* HfSn<sub>3</sub>S<sub>4</sub>Se<sub>2</sub>Te<sub>2</sub>, freestanding sheet: PET-OMAD-S (machine-learned potential) enthalpy of mixing from the two-dimensional end members Sn<sub>2</sub>S<sub>2</sub>SeTe and Hf<sub>2</sub>S<sub>2</sub>SeTe of the same structure type 19.44 meV atom⁻¹
* tetragonal ordered LiZn<sub>0.5</sub>Cd<sub>0.5</sub>P [P-4m2]: WC ΔH<sub>f</sub> -0.5 eV per atom
* rhombohedral ordered In<sub>0.2</sub>Ga<sub>0.2</sub>Al<sub>0.6</sub>As(11-20) [R3m], 6.2 Å thick film: LDA electron affinity 5.1 eV
* orthorhombic MgHf<sub>2</sub>Zr [Pmm2]: PBE near-Fermi-level density of states (DOS, window half-width ≈ 0.4 eV) 1.015 states/eV per atom
* monoclinic ordered SnS<sub>1.5</sub>Se<sub>0.5</sub> [Cm]: r²SCAN (remark: doubtful: it includes the strain energy of another functional's geometry) ΔH<sub>f</sub> -0.5 eV per atom
* MgF<sub>2</sub>, (100) thin film, ca. 9 Å thick, outermost fluorine exchanged for hydrogen: PBEsol ionization energy 6.5 eV
* InGaN2 [Pmc21], (010) surface, 5.9 Å film: PBE electron affinity 4.3 eV
* orthorhombic ordered Si<sub>1.5</sub>Ge<sub>0.5</sub>C [Pmm2], neutral vacant Si site (site 2 of 4), supercell size: 24 atoms, reference: pure elements: PET-OMAD-S (machine-learned potential) E<sub>form</sub> 0.9 eV
* B19 WIr(100) [Pmma], 13.3 Å thick film: r²SCAN surface energy σ 2.8 J m⁻²
* orthorhombic Ge<sub>3</sub>Si<sub>2</sub>C(100) [Imm2], 3.6 Å thick film: PBE+D3 surface energy σ 0.9 J m⁻²
* rhombohedral B<sub>8</sub>N<sub>4</sub>AsP<sub>3</sub> [R3m]: PBEsol calculated density 3.602 g/cm³, mean distance to the closest neighbouring atom 1.688 Å, lattice parameter a 5.838 Å, c lattice constant 14.54 Å, average nearest-neighbor distance around P (CN = 4) 1.884 Å, average nearest-neighbor distance around As (CN = 4) 1.939 Å
* tetragonal ordered Hf<sub>0.5</sub>Zr<sub>0.5</sub>Si<sub>0.5</sub>Ge<sub>0.5</sub>O<sub>4</sub> [I-4]: r²SCAN (remark: doubtful: it includes the strain energy of another functional's geometry) ΔH<sub>f</sub> -3.1 eV per atom